Calculated properties

With DFT (r2SCAN), we obtain for a neutral vacancy on the Ti sublattice (8-fold site) in Ti2Ni2Cu2InAl in P-4m2 (32-atom cell) an average outward relaxation of the first-neighbor shell around the defect of -0.404 Å and a largest host-atom relaxation distance of 0.894 Å. Calculations on Ni substituting for Ga in wurtzite GaN in P63mc (1 in 18) with PBEsol+DMFT yield a maximum long-time d-shell magnetic moment in the paramagnetic phase of 2.587 Bohr magnetons and a max. instantaneous d moment of 2.652 Bohr magnetons.